First-principles data

formula, system, method, remark, Ge-Br distance at the transition state (a bond that the reaction forms) [Å], Ge-H distance at the transition state (a bond that the reaction forms) [Å], Br-H distance at the transition state (a bond that the reaction breaks) [Å], Ge-Ge distance at the transition state (a bond that the reaction breaks) [Å], lower bound on the transition state's imaginary frequency [cm-1]
(2×1) Ge(100) with one bromine atom chemisorbed on each atom of the surface dimers, "etch step (*Ge)2GeBr2 + HBr(g) → (*Ge)GeBr3 + *GeH (HBr breaking the Ge-Ge back bond; once the site has reacted with 1 Br2), computational cell spanning 1.28 nm² in the surface plane", r2SCAN+rVV10, includes the strain of a crowded layer; one ligand starts as a bridge to another atom; other bonds change too, 2.54, 1.79, 1.93, 2.54, 627